{"formula": "BaMn2Sn2", "sg": "I4/mmm", "case": "+0.75% shear strain between [100] and [001]", "xc": "PBEsol+DMFT", "maximum dynamically screened moment of a d shell in the paramagnetic state [μ_B]": 3.763, "largest instantaneous d-shell moment m_inst [μ_B]": 3.852}
{"formula": "Ta4NbCN4", "sg": "P3m1", "xc": "PBEsol+DMFT", "maximum dynamically screened moment of a d shell in the paramagnetic state [μ_B]": 0.070, "largest instantaneous d-shell moment m_inst [μ_B]": 1.621, "quasiparticle mass enhancement factor m*/m_b": 1.029}